Calculated properties

With DFT-PBEsol, we obtain for Ge2STe (No. 160) (biaxially strained by +1.5% in the (0001) plane, cell otherwise fixed) an energy relative to the unstrained cell of 4.053 meV/atom and a mean in-plane stress, positive in tension of 2.052 GPa. With PET-MAD-S 1.6 (machine-learned potential), we obtain for Sn3SeTe2 (No. 139) (+1% [001] uniaxial strain) an energy relative to the unstrained cell of 0.973 meV/atom and a uniaxial stress, positive in tension of 0.984 GPa. With DFT-PBEsol, we obtain for CuAu-I-type PtMn (+2.25% [100] uniaxial strain) an energy relative to the unstrained cell of 5.101 meV/atom and a uniaxial stress, positive in tension of 5.209 GPa. With DFT (r2SCAN), we obtain for Co2C (No. 58) (-0.75% [100] uniaxial strain) an energy relative to the unstrained cell of 0.360 meV/atom and a uniaxial stress, positive in tension of -1.703 GPa.